Computed values

Compound, Symmetry, System, Theory, Remark, Result
"InGaZnO₄ (amorphous, quench rate = 270 K/ps)", -, "O atom (bonded to 1 In and 3 Zn; 3.08 Å from the defect) at interstitial H (charge -1; as H on metal; nearest metals Ga at 1.6 Å, Zn at 3.0 Å, In at 3.0 Å, Zn at 3.1 Å and Ga at 3.2 Å)", DFT (r2SCAN), "not checked against measurements; a learned potential made the glass; usually not the lowest form at this charge; includes a lasting rearrangement of the glass; without the cell's charged background, about 0.2 eV higher per unit of positive charge; with the core hole its sign may differ", "O 1s binding energy shift in the initial-state approximation, relative to the O mean in the pristine film 0.16 eV; O 1s binding energy shift in the initial-state approximation, relative to the same atom without the defect -0.11 eV"
A-La₂O₃, -, "missing O atom (VO), charge -1, spin 1/2, on the O site with 6 La at a mean 2.73 Å, about C3v symmetry, nucleus: O with 4 La at 2.31 to 2.40 Å, 2.37 Å from the atom with the most spin, mean of 3 alike", DD-PBE0 on HSE06 geometries, this charge is never the stable one; the defect's images may have set the spin's place, a_iso(¹⁷O) -1.09 MHz; b(¹⁷O) in A∥ = a + 2b -3.13 MHz; C_Q(¹⁷O) 0.98 MHz; Voronoi spin population of the atom 0.062 electrons
gas-phase dissociation AlCl(NMe2)2⁻ → AlCl(NMe2) + NMe2⁻, -, -, ωB97M-V//ωB97X-D3(BJ), not checked against measurements, E_diss at 0 K 3.62 eV
"freestanding (001)-oriented HfO₂ thin film 6 cation layers thick, cut from the ferroelectric orthorhombic Pca2_1 phase", -, "polar along c, each face carrying 2 H₂O per 26 Å² cell, with 1 H⁺ fewer on the positive face and 1 more on the negative face", HSE06 on r²SCAN+rVV10 geometries, not checked against measurements; sensitive to the arrangement of H; the k-mesh can miss a band edge, ionisation energy E_I on the P+ side 6.78 eV; IE of the P⁻ face 5.90 eV; EA (positive polar face) 1.55 eV; electron affinity χ of the negatively poled surface 0.67 eV; calculated energy gap (counting any surface states) 5.23 eV
H_i point defect near the interface of a-HfO₂ on a-Al₂O₃, -, "site in a-Al₂O₃ at 0.8 Å from interface no. 2, bound to 1 O in the +1 state and to 2 Hf in the -1 state", TASK, "one site in one model; a metastable level in HSE06; the H stays a proton, with its electrons on the stack's own atoms; a charge may be bound only by the small cell; its depth differs with its charge; the same calculation in HSE06 missed its lab check", "E(+1/0) − E_V, with E_V of amorphous HfO₂ 4.64 eV"
aqueous-phase HF₂⁻ attack cleaving the Si–O linkage of a SiF₃-OAs(OH)₂ cluster representing arsenic-doped oxide, -, "explicit solvation by 3 further H2O, 1 mol dm⁻³ etchant, by an associative mechanism", LC-ωPBE-D3(BJ)/SMD//B3LYP-D4, this method missed its lab check; the change with temperature is unreliable, log10 of the per-bond transition state theory rate in s⁻¹ at 80 °C in 1 M etchant 6.4
HfCl₄ adsorbed on fluorinated bixbyite Y₂O₃(111) with 9.3 F per nm², -, 0.52 intact molecules per nm², r²SCAN+rVV10, not checked against measurements; one of several forms of this termination, "adsorption energy, defined as E(adsorbate/surface) − E(surface) − E(free adsorbate) -2.73 eV"
single Ar atom on a pristine freestanding 1H-MoSe₂ monolayer, -, -, r²SCAN+rVV10, r2SCAN+rVV10 missed its lab check on the few such cases measured, "energy at the top of the permeation barrier, measured from the gas-phase level 11.08 eV; adsorption energy E_ads in the physisorbed state (negative when bound) -0.089 eV; permeation barrier from the physisorbed state 11.17 eV"
stack of SiO2 on Si(001) under 1.5% biaxial tension, -, interface (1), HISS, one small model of the interface; the same calculation in HSE06 missed its lab check, "valence band offset, E_VBM(Si) − E_VBM(a-SiO₂) 4.03 eV; conduction band offset, E_C(a-SiO₂) − E_C(Si) 3.37 eV"
NiO(100) at zero adsorbate coverage, -, "reaction Ni* + 2 Hhfac(g) → Ni vacancy holding 2 H + Ni(hfac)2(g) at a top Ni atom (originally bonded to 5 O), 1.38 nm² surface cell", rev-vdW-DF2//r²SCAN+rVV10, r2SCAN+rVV10 missed its lab check on which materials etch; a structure isn't fully relaxed; another spin state is close in energy, overall energy of reaction per atom etched -0.89 eV
bare p(2x2) Si(100) slab with buckled Si–Si dimers, -, "band of the Mo-O stretch of O bonded to Mo (one mode per cell) at the reacting site after the step MoO2Cl2 → MoO2Cl* + Cl*, cell area 1.2 nm²", DFT (PBEsol), the product may have lower forms, mean bond distance of the stretching bonds 1.670 Å
Nb substituting for Zr at the 180° domain wall on (010) in ferroelectric orthorhombic (Pca2_1) ZrO₂, -, "DW type: locally Pbca with tetragonal pattern inverted and no polar-layer offset, charge: +1, defect position in nonpolar parent cell: (0, 0, 0), DW area per defect: 54 Å²", LDA on r²SCAN+rVV10 geometries, "not checked against measurements; uncorrected for its images' field, which can attract the wall", energy of attraction between the defect and the domain wall (negative if they repel) -0.004 eV; absolute domain-to-domain energy difference of the defect 0.001 eV
"amorphous multicomponent oxide with In, Ga and Zn cations in a mole ratio of 4:2:3", -, "O atom (bonded to 2 In, 1 Ga and 1 Zn; 3.65 Å from the defect) at interstitial H (charge -1; as a hydroxyl; nearest metals Zn at 2.7 Å, Ga at 2.7 Å, Zn at 2.7 Å, In at 2.8 Å and In at 3.0 Å)", DFT (r2SCAN), "such values missed their lab check; a learned potential made the glass; metals trap two of the electrons, and in HSE06 such forms are almost never as stable as charge +1; includes a lasting rearrangement of the glass", ¹⁷O C_Q -1.48 MHz; asymmetry η_Q of the quadrupole coupling tensor 0.63
dissociative attachment process e + RhOCl → Cl + RhO⁻ in the gas phase, -, -, CCSD(T)//ωB97X-D3(BJ), not checked against measurements; some of this molecule's thresholds have a large triples correction; spin-contaminated, "E_th (thermochemical, 0 K) 1.75 eV"
the reaction CH3CH2CH2CH2* → CH3CH2CHCH2* + H* on Rh(111), -, -, optB88-vdW//rev-vdW-DF2, the same calculation in rev-vdW-DF2 missed its lab check, activation energy from the adsorbed reactant 0.49 eV
reaction Co(CH₂CHCH₂)* → Co* + CH₂CHCH₂* on Si-terminated CoSi₂(111), -, -, optB88-vdW//rev-vdW-DF2, the same calculation in rev-vdW-DF2 missed its lab check, activation energy from the adsorbed reactant 0.84 eV
"amorphous Si₂N₂O slab bearing NH₂ (1.7 nm⁻²), OH (3.4 nm⁻²) and NH (3.4 nm⁻²)", -, "reaction N-H* + HfCl4 → N-HfCl3* + HCl, 1.18 nm² supercell", HSE06-D3(BJ)//r²SCAN+rVV10, not checked against measurements; its edge-sharing tetrahedra may be unusually reactive; one patch of a glass that a learned potential made; the slab has a lower form, "ΔE, separated reactants → adsorbed products -0.71 eV; energy of the separated products relative to the separated reactants -0.26 eV; E_des of the gaseous product 0.45 eV"
Cu-Au compound CuAu₃, "Pm3̄m, #221", -, hybrid DFT (HSE06), not checked against measurements, ρλ at constant λ 10.8 ×10⁻¹⁶ Ω m²
α-cristobalite SiO2(101) with 4.9 single silanols per nm², -, "Ge atom (bonded to 4 F, and to O of the surface) of intact adsorbed GeF4, coverage 0.61 per nm²", r²SCAN+rVV10, "at best metastable, as a reacted form is lower", minimum bond distance r_min(Ge–F) 1.70 Å; longest Ge-F bond distance 1.73 Å; Ge–O bond length to the surface 2.14 Å; vertical offset Δz from the highest non-H atom of the pre-adsorption surface 1.9 Å
bare Mo(110) slab, -, "reaction [C6H17N2Si]* + Mo(CO)6 → [C6H17N2Si]Mo(CO)5* + CO at a full inhibitor layer of bis(dimethylamino)dimethylsilane (bound by SiMe2(NMe2)2 → SiC6H17N2* + ½ H2; 2.0 per nm²), 1.54 nm² surface unit cell, gas-phase pressure of 10 Pa", transition-state theory on optB88-vdW//r²SCAN+rVV10, not checked against measurements; an unconfirmed saddle; other bonds change too; with estimated vibrations, log10(k/s⁻¹) from the adsorbed state at 250 °C -8.7
"amorphous multicomponent oxide with In, Ga and Zn cations in a mole ratio of 1:3:6", -, "O atom (of a hydroxyl; neighbours Zn at 1.94 Å (which has 4 O), Zn at 2.03 Å (5 O), Zn at 2.07 Å (4 O); H at 1.020 Å; 1.02 Å from the defect) at interstitial H (charge +1; as a hydroxyl; nearest metals Zn at 2.2 Å, Zn at 2.4 Å, Zn at 2.4 Å, Ga at 2.6 Å and Zn at 2.8 Å), 1 eV broadening applied, energy calibrant: measured ZnO peak", r²SCAN with a full core hole, such values missed their lab check; a learned potential made the glass; includes a lasting rearrangement of the glass, O K-edge absorption onset at a cross section of 0.25 Mb 533.83 eV; O K-edge XAS centroid (528–548 eV) 539.62 eV; energy position E_max of the only O K-edge XAS maximum 539.2 eV
"4H-SiC(0001), with one OH on each top Si atom", -, "etch step (*C)3Si(OH) + HCl(g) → (*C)3SiCl + H2O(g) (HCl replacing OH), 0.98 nm² cell", HSE06-D3(BJ)//r²SCAN+rVV10, on the hexagonally stacked one of this polytype's two terraces, "calculated initial thin-slab band gap including surface states 3.38 eV; E_HOMO − E_vac of the slab before reaction -6.29 eV; pre-reaction lowest unoccupied energy level of the slab with respect to vacuum -2.91 eV; calculated E_LUMO − E_HOMO of the reacted thin slab (surface states counted, any gas product removed) 3.37 eV; position of the slab's highest occupied electronic level after the step and loss of any gaseous product (vacuum level set to zero) -6.46 eV; bottom of the slab's unoccupied states relative to vacuum at the end of the step, with any evolved gas removed -3.09 eV"
reaction Al(iPr-amd)(C2H5)2* → Al(iPr-amd)(C2H5)* + C2H5* on Al/Co-terminated CoAl(110), -, "iPr-amd: N,N'-diisopropylacetamidinate", optB88-vdW//rev-vdW-DF2, this method puts whole depositions too far uphill, reaction energy with each species adsorbed separately -0.75 eV
GeF₂(NH₂) + F channel of gas-phase GeF₃(NH₂) dissociation, -, -, CCSD(T)//ωB97X-D3(BJ), not checked against measurements, BDE(0 K) 5.51 eV